Formula	Space group	Case	Functional	Remark	Result
4H-carborundum	-	carbon–oxygen defect pair (C_i–O_i), M_tot = 0 μ_B at q = 0, M_tot = 1 μ_B at q = -1, metastable state at q = 0	HSE06	such energies were too low in their lab check	classical (Franck-Condon) emission energy for radiative electron capture at charge 0 0.76 eV; vertical photoionization energy for electron emission from charge state -1 1.73 eV; E_em for hole capture at q = -1 (vertical, if radiative) 1.41 eV; vertical photoionisation energy for hole release from charge state 0 2.38 eV
amorphous In-Zn-O with In:Zn = 5:1	-	O atom (bonded to 3 In and 1 Zn; 3.82 Å from the defect) at interstitial H (charge +1; as a hydroxyl; nearest metals Zn at 2.5 Å, In at 2.6 Å, In at 2.7 Å, In at 2.9 Å and In at 3.1 Å)	r2SCAN	such values missed their lab check; a learned potential made the glass	¹⁷O C_Q -2.50 MHz; quadrupole asymmetry parameter η 0.16
gas-phase dissociative electron attachment e⁻ + SeH(OSiMe3) → SeH + OSiMe3⁻	-	-	r2SCAN-D4//ωB97X-D3(BJ)	not checked against measurements	thermodynamic threshold (T = 0 K) -0.26 eV
interstitial H in amorphous In-Nb oxide (In:Nb = 5:1)	-	charge +1, as a hydroxyl whose O is bonded to In at 2.20 Å, Nb at 2.20 Å, with the next O 1.84 Å from H	r2SCAN	a learned potential made the glass; this method's wavenumbers just missed their lab check	calculated harmonic O-H stretch frequency 3479 cm-1; interatomic distance of the O–H bond 0.978 Å; Bader net charge on hydrogen 0.60 e
Ru	Fm-3m	in biaxial tension in (110), equal strains in the plane, free along its normal	PBEsol	not checked against measurements; in r2SCAN an instability sets in before the peak	ideal biaxial strength (first maximum of the true stress) 47.5 GPa; biaxial engineering strain at peak stress 14 %
Pd-Be compound Pd3Be	Cmcm	-	PBEsol + Boltzmann transport	the same calculation in r2SCAN missed its lab check	a-axis phonon-limited resistivity at 373 K 5.32 micro-ohm cm; phonon-limited electrical resistivity along b at 373 K 9.56 micro-ohm cm; ρ_c(373 K), phonon-limited 12.8 micro-ohm cm; average electrical resistivity over crystal directions at 373 K, phonon scattering only 8.09 micro-ohm cm
an O vacancy in amorphous In-Ga-Zn oxide (In:Ga:Zn = 10:1:1)	-	177-atom sample no. 5	HSE06 (relaxed in HSE06) + transition-state theory with r2SCAN prefactors	a learned potential made the glass; not checked against measurements	lg(D / cm² s⁻¹) at 100 °C for q = +2 -19.5; lg(D / cm² s⁻¹) at 200 °C for q = +2 -16.0
amorphous Ga-Zn-O with Ga:Zn = 1:1	-	O atom (neighbours Ga at 1.82 Å (which has 3 O), Ga at 1.89 Å (4 O), Zn at 1.93 Å (3 O); 2.92 Å from the defect) at an O vacancy (charge +2; the missing O was bonded to 2 Ga and 2 Zn; nearest metals Ga at 2.5 Å, Zn at 2.6 Å, Zn at 3.0 Å, Ga at 3.1 Å and Zn at 3.1 Å), spectrum broadened by 1 eV, photon energies calibrated using the experimental ZnO peak	LAK with a full core hole on r2SCAN geometries	such values missed their lab check; a learned potential made the glass	E_onset (O K-edge, σ = 0.25 Mb) 532.44 eV; center of mass of the O K-edge XAS spectrum between 528 and 548 eV 538.71 eV; X-ray absorption peak energy E_p (O K edge, 1st of 3 peaks) 533.7 eV; energy of the 2nd of 3 peaks in the O K-edge XANES 538.7 eV; O K-edge absorption peak energy (3rd of 3 peaks) 546.5 eV